DFT results

PBEsol gives CoCrO6Sr2 in P4/mmm a volume of 11 Å³ per atom.
SevenNet-l3i5 (machine-learned potential) predicts that hexagonal caesium magnesium chloride ((0001)-plane biaxial strain: -3.6%) has a volume of 28 Å³ per atom.
GFN1-xTB (tight binding) predicts that Ga5PAs4 in R3m (+0.5% biaxial strain in the (0001) plane) has a volume of 24 Å³ per atom.
AM05 gives AsBiCd3 in Cmme (remark: doubtful: it relaxed to a cell whose proportions differ from the given one's by over 8%) a volume of 28 Å³ per atom.
PET-OMAD-S (machine-learned potential) predicts that CHfMo5N5 in P3m1 ((11-20)-plane biaxial strain: -1.5%) has a volume of 10 Å³ per atom.
r2SCAN gives VTaNbC3 in P3m1 a volume of 10 Å³ per atom.
GFN1-xTB (tight binding) predicts that MoNbS3Se in P3m1 (remark: doubtful: it relaxed to a cell whose proportions differ from the given one's by over 8%) has a volume of 17 Å³ per atom.
PET-OMat-S (machine-learned potential) gives Ni3AgCu2Sn2 in Cmmm a volume of 14 Å³ per atom.